Computed values

Calculations on Mo(CO)6 adsorbed on hydroxylated rutile SnO2(110), with 4.7 terminal OH and 4.7 bridging OH per nm² (coverage 0.78 per nm², intact) with ωB97M-V//r2SCAN+rVV10 (remark: not checked against measurements; depends on the slab's thickness) yield an adsorption energy (negative if bound) of -0.46 eV.
With r2SCAN ΔSCF on r2SCAN+rVV10 geometries, we obtain for an N atom (in a molecule with no bond to the surface; bonded to H, C and Si) of intact adsorbed SiH2(NHtBu)2 on SiO<sub>2</sub> (amorphous, 4.1 surface OH per nm²) (coverage 0.69 per nm²) (remark: its lab check passed, but had no case like this; one small patch, and a learned potential made the glass; the surface is metastable, as it has a lower form) a N 1s core ionization energy (relative to the vacuum level of the surface with no adsorbate, calibrated using one experimental peak) of 403.41 eV.
With r2SCAN+rVV10, we obtain for polar orthorhombic (Pca21) ZrO2 with Ti on 6.25% of the cation sites ((111) film at +1% biaxial strain, one quasi-random Zr30Ti2O64 cell, uniform polarization reversal with oxygen crossing the cation planes, through Pbcm) a mean distance moved by the anions relative to the cations of 0.744 angstrom and a path-averaged Z* per anion of -2.03 e.
With ωB97M-V//PBE0-D3(BJ) in PySCF, we obtain for the gas-phase reaction SnMe2(OMe)2 → SnMe(OMe)2 + Me a bond dissociation enthalpy, ΔH_298 of 286.6 kJ/mol.
With ωB97M-V//ωB97X-D3(BJ), we obtain for the gas-phase ion-pair formation e⁻ + TaCl3(OEt) → TaCl2(OEt)⁺ + Cl⁻ + e⁻ (remark: not checked against measurements) a thermodynamic threshold (T = 0 K) of 7.53 eV.
With r2SCAN+rVV10, we obtain for a freestanding (111)-oriented monoclinic Hf<sub>0.5</sub>Zr<sub>0.5</sub>O<sub>2</sub> (P21/c) thin film with a thickness of 10 cation layers (Hf and Zr in alternate planes, bare) (remark: not checked against measurements) an average bond length d<sub>avg</sub> in cation layer 1 counted from the side where the vacuum level is higher of 2.106 angstrom, an average bond length d<sub>avg</sub> in cation layer 2 counted from the side where the vacuum level is higher of 2.131 angstrom, an average bond length d<sub>avg</sub> in cation layer 3 counted from the side where the vacuum level is higher of 2.133 angstrom, an average bond length d<sub>avg</sub> in cation layer 4 counted from the side where the vacuum level is higher of 2.134 angstrom, an average bond length d<sub>avg</sub> in cation layer 5 counted from the side where the vacuum level is higher of 2.134 angstrom and an average bond length d<sub>avg</sub> in cation layer 6 counted from the side where the vacuum level is higher of 2.134 angstrom.
Calculations on the aqueous conversion of [Pt(C6H5N3)(OH)(H2O)2]⁺ (square planar, singlet, ligand bound by 1 ring N, protonated at ring N) to [Pt(C6H4N3)(H2O)3]⁺ (square planar, singlet, ligand bound by 1 ring N) (balanced by liquid water; ligand, in any protonation state: benzotriazole) with ωB97M-V/SMD//B3LYP-D4 with no outer waters (remark: not checked against measurements) yield a standard Gibbs free energy change at 25 °C of 10.8 kJ/mol.
With RPBE//r2SCAN+rVV10, we obtain for the reaction SiMe3(NMe2) → SiMe3* + NMe2* (SiMe3(NMe2) = (dimethylamino)trimethylsilane) on molybdenum (110) surface with an ordered (2×1) oxygen adlayer in three-fold hollows at half-monolayer coverage (1.12 nm² cell) (remark: not checked against measurements) a reaction energy from the separated reactants to the adsorbed products of 0.50 eV.
With binary-encounter-Bethe (BEB) theory on Hartree-Fock orbitals with an ωB97M-V threshold, we obtain for gaseous BH2 (name: boron dihydride) (remark: not checked against measurements) an electron-impact TICS at 10 eV of 0.120 Å², an electron-impact TICS at 12 eV of 0.344 Å², an electron-impact TICS at 15 eV of 0.682 Å², an electron-impact TICS at 20 eV of 1.39 Å², an electron-impact TICS at 30 eV of 2.40 Å² and an electron-impact TICS at 50 eV of 3.03 Å².
Calculations on an Al(100) substrate with a pseudomorphic Mo coating with GGA-PBEsol (remark: the same calculation in r2SCAN+rVV10 missed its lab check on wetting; a layer relaxed to another structure in this method) yield an energy change per atom on transferring metal from its unstrained bulk to monolayer 2 of 0.42 eV and an energy change per atom on transferring metal from its unstrained bulk to monolayer 3 of 0.28 eV.
With PBE0-D3(BJ)//ωB97X-D3(BJ), we obtain for the gas-phase ion-pair formation e⁻ + SiH3(CF3) → SiH2(CF3)⁺ (rearranged) + H⁻ + e⁻ (remark: not checked against measurements) a thermodynamic threshold (T = 0 K) of 10.05 eV.
Calculations on O in an interstitial position next to a substitutional Al atom (O<sub>i</sub>–Al<sub>Ge</sub>) in diamond-cubic germanium (at the measured lattice, charge -1, atom: Ge with 1 O at 1.76 Å and 3 Ge at 2.42 to 2.43 Å, 1.8 Å from the defect) with r2SCAN ΔSCF (remark: such values missed their lab check; one k-point can split like atoms by about 0.3 eV; it made Ge-O's shifts about four times too small) yield a Ge 2p core-level shift relative to the perfect crystal of -0.09 eV.